DFT results

Crystal & Symmetry & Case & Theory & Surface formation energy [J/m2] \\
\hline
(0001)-oriented HoOF surface & R-3m & 6.3 Å thin film & DFT-r2SCAN & 1.24 \\